DFT results

Q: What does BEEF-vdW on rescaled rev-vdW-DF2 geometries give for a single Ru_Si substitution in the top atomic plane of the Si-terminated (021) surface of C49-TiSi2 (axes a < c < b, Ru relaxes off the site) (remark: the same calculation in rev-vdW-DF2 missed its lab check on pure metals; the real surface would probably be partly covered by its own adatoms)?
A: The E_sub (Ru replacing Si, solid Ru and Si as references) is 0.98 eV and the segregation energy E_seg with respect to the same type of site at a depth of 5.4 Å (negative if this site is favoured) is -0.18 eV.

Task: estimate the PBEsol on r2SCAN geometries result for Na on W's site in amorphous W39Si23N38 (mean over sites) (remark: not checked against measurements; a learned potential made the glass).
Answer: energy of substitution with Na and W chemical potentials taken from the bulk elements 0.96 eV

Q: What does rev-vdW-DF2 give for the ZrSi2(021) slab with one Hf atom substituted at the Zr site 1.1 Å below its Si-terminated surface (axes c < a < b) (remark: this method missed its lab check on pure metals)?
A: The E_sub (Hf replacing Zr, solid Hf and Zr as references) is 0.27 eV and the segregation energy E_seg with respect to the same type of site at a depth of 4.6 Å (negative if this site is favoured) is -0.01 eV.

Q: What does rev-vdW-DF2 give for Pt substituting for one Ti atom at a depth of 5.1 Å in Si/Ti-terminated Ti5Si3(0001) (remark: this method missed its lab check on pure metals)?
A: The E_sub (Pt replacing Ti, solid Pt and Ti as references) is 0.32 eV.

Task: estimate the rev-vdW-DF2 result for one Sb dopant atom occupying a lattice site in the surface plane of FM Ni(111) (remark: this method missed its lab check on pure metals).
Answer: energy to replace one nickel atom with antimony, referred to gaseous SbH3 less 3/2 H2 and to ferromagnetic solid nickel -3.22 eV and segregation energy E_seg with respect to the same type of site at a depth of 4.0 Å (negative if this site is favoured) -1.79 eV

Q: What does RPBE on rescaled rev-vdW-DF2 geometries give for Ni in place of one Ti atom 2.2 Å below the TiN(100) surface (remark: the same calculation in rev-vdW-DF2 missed its lab check on pure metals)?
A: The energy of substituting an atom from ferromagnetic solid nickel for titanium, with the removed atom going to solid titanium is 3.76 eV and the segregation energy E_seg with respect to the same type of site at a depth of 4.2 Å (negative if this site is favoured) is -0.42 eV.

Q: What does RPBE on rescaled rev-vdW-DF2 geometries give for Hf substituted for one Si atom 4.5 Å below the Si-terminated hexagonal MoSi2(10-11) surface (remark: the same calculation in rev-vdW-DF2 missed its lab check on pure metals)?
A: The E_sub (Hf replacing Si, solid Hf and Si as references) is 1.46 eV.

Task: estimate the rev-vdW-DF2 result for the ScSi(010) slab with one Sn atom substituted at the Si site 5.4 Å below its Sc-terminated surface (axes c < a < b) (remark: this method missed its lab check on pure metals; run without spin, though it may be magnetic).
Answer: Sn-for-Si substitution energy vs. α-Sn(s) and Si(s) 0.98 eV